DFT results

A (010)-oriented surface of CsVO3 (Pbcm) (6.1 Å film) was studied in HSEsol, where its computed band gap equals 4.6 eV. As measured, bulk CsVO3 (Pbcm) has an optical gap of 3.37 eV (powder, indirect, Tauc plot).

Tl2MnCl6 (Fm-3m) was studied in LDA, where its magnetic moment equals 0.3 μB per atom.

BaSrNb4O12 (P2/m) was studied in SevenNet-0 (machine-learned potential), where its bulk modulus equals 100 GPa.

Within HSE, SnGeSeTe (Cm) is found to have a computed widest gap near the Fermi level of 0.389 eV and a computed gap between filled and empty levels of 0.389 eV.

A nanosheet of YHBrI (P63mc) (2 layers) was studied in LDA (remark: doubtful), where its ionization energy equals 6.0 eV.

Within r²SCAN, a neutral Pt-on-Al antisite defect in SrPtAl2 (R-3m) (32-atom cell, from the pure elements) (remark: doubtful) is found to have a formation energy of -0.4 eV.

Within r2SCAN+SOC, TiTaMo2 (Cmcm) is found to have a density of states within about 0.2 eV of the Fermi level of 1.240 states/eV per atom.

Within LDA, AuAg2In (I4/mmm) (remark: doubtful: it includes the strain energy of another functional's geometry) is found to have a formation energy of -0.1 eV per atom.